V₂N (vanadium nitride) (P-31m), vacancy-mediated migration of Bi, substitutional on the V site, paired with a V vacancy, chemical potentials limited by the elemental phases or spontaneous vacancy formation, competing compounds neglected | DFT (r2SCAN) (remark: this method missed its lab check; diffusion in real samples may be far faster) | activation energy of diffusion with equilibrium vacancies, V-rich 3.37 eV | activation energy of diffusion with equilibrium vacancies, N-rich 1.73 eV
(In, La)-codoped w-AlN with In on 12.5% and La on 12.5% of cation sites, fully relaxed, one Al₃₆In₆La₆N₄₈ SQS, uniform switching through the layered hexagonal (P6_3/mmc) structure | DFT-PBEsol (remark: the same calculation in r2SCAN+rVV10 missed its lab check; real films switch at far lower fields) | intrinsic Ec from the steepest slope of the path (forward) 28.2 MV/cm | Ec,int from the path's maximum slope, backward direction 27.5 MV/cm
InGaZnO₄ quenched into the amorphous state at 270 K ps⁻¹, Zn atom (bonded to 4 O; 3.72 Å from the defect) at an O vacancy with one H 4.0 Å away (charge -1; as H on metal; the missing O was bonded to 2 In and 1 Ga; the metals nearest to the vacant site are Zn at 1.7 Å, In at 2.0 Å, In at 2.5 Å, Zn at 3.0 Å and Ga at 3.5 Å) | DFT (r2SCAN) (remark: such values missed their lab check; a learned potential made the glass; it may ionize in a larger cell; metals trap two of the electrons, and in HSE06 such forms are almost never as stable as charge +1) | ⁶⁷Zn quadrupole coupling constant (C_Q) -19.4 MHz | quadrupolar asymmetry parameter ηQ 0.83
alpha-quartz SiO₂, F–C complex (FO–CO), N↑ − N↓ equivalent to 1 μB at q = +2 and 0 μB at q = +1, higher-lying local minimum at q = +1 | HISS (remark: one charge is never the lowest (negative U); a lower electronic state was found; the pair isn't bound at some charges; this method missed its lab check) | double donor level (2+/+) above Ev 3.41 eV | double donor level (2+/+) below Ec 5.57 eV
dissociation of adsorbed Al(N(CH₃)₂)(acac) into adsorbed Al(N(CH₃)₂) and adsorbed acac on the Al/Ru-terminated RuAl(110) surface, acac: acetylacetonate | harmonic transition-state theory on r2SCAN+rVV10//rev-vdW-DF2 (remark: the same calculation in rev-vdW-DF2 missed its lab check on barriers; DFT didn't follow the whole path; the slab's lower magnetic state isn't used) | log₁₀ of the forward rate constant kf (s⁻¹) at 200 °C 1.2 | log₁₀ of the forward rate constant kf (s⁻¹) at 300 °C 3.2 | log₁₀ of the forward rate constant kf (s⁻¹) at 400 °C 4.6 | lg(k_rev/s⁻¹) at 300 °C, site-normalised, unit coverages 8.9
4H-SiC (P63mc), Pt on Si's site, 4H polytype, charge 0, spin 1, on the hexagonal site of Si, about Cs symmetry, nucleus: C with 3 Si at 1.85 to 1.86 Å and 1 Pt at 2.09 Å, 2.09 Å from the atom with the most spin | PBEsol on HSE06 geometries (remark: the ground state is unsure) | isotropic HFCC for ¹³C 17.3 MHz | ¹³C anisotropic hyperfine parameter b (A∥ = a + 2b) 8.93 MHz | Voronoi spin population of the atom 0.232 electrons
Se on Si's site with added H near the interface of SiO2 on Si(001), 3.7 Å into the Si from interface 1 | TASK (remark: one site in one model; shallow levels aren't counted) | stable charge state throughout the Si band gap 1 e
monoclinic HfO2 (P21/c), In on Hf's site next to Nb on Hf's site, net spin 0 μB at charge 0 and 1 μB at charge -1 | DD-r2SCAN (remark: the host also self-traps holes; such values missed their lab check) | photoluminescence linewidth at 0 K for recombination of a valence-band hole with the defect in charge state -1 0.57 eV
Pt₂Si (platinum silicide) (I4/mmm), freestanding (112) thin film (t = 1.83 nm), 9-atomic-layer-thick film | PBEsol + non-self-consistent spin-orbit coupling on rescaled r2SCAN geometries | density of states at the Fermi level 0.322 states/(eV atom)
the reaction Cu(CH3C(O)CHC(CH2)O)* → Cu* + CH3C(O)CHC(CH2)O* on Al/Cu-terminated η2-CuAl(001) (axes b < c < a) | RPBE//rev-vdW-DF2 | Ea from the adsorbed reactant 0.46 eV
amorphous In-Ga oxide (In:Ga = 1:5), O atom (bonded to 3 Ga; 3.02 Å from the defect) at interstitial H (charge -1; as H on metal; nearest metals Ga at 1.6 Å, In at 2.1 Å, Ga at 3.0 Å, Ga at 3.0 Å and Ga at 3.3 Å) | LAK on r2SCAN geometries (remark: such values missed their lab check; a learned potential made the glass; usually not the lowest form at this charge) | ¹⁷O NMR quadrupolar coupling parameter C_Q 4.53 MHz
non-crystalline In-Ga oxide of metal composition In:Ga = 2:1, O atom (bonded to 3 In; 3.64 Å from the defect) at an O vacancy holding one H (charge +1; as H on metal; the missing O was bonded to 2 In and 1 Ga; nearest metals In at 1.9 Å, Ga at 2.0 Å, In at 2.5 Å, In at 3.4 Å and In at 3.4 Å) | HSE06 on r2SCAN geometries (remark: such values missed their lab check; a learned potential made the glass) | ¹⁷O NMR quadrupolar coupling parameter C_Q 5.74 MHz